First-principles data

MgCa3O4 [Pmmm]; MACE-MPA-0 (machine-learned potential); average volume per atom 13.1 Å³ per atom
zinc-blende aluminum phosphide [F-43m]; DFT-LDA; calculated band gap 1.42 eV; vs expt.: band gap = 2.5 eV (300 K)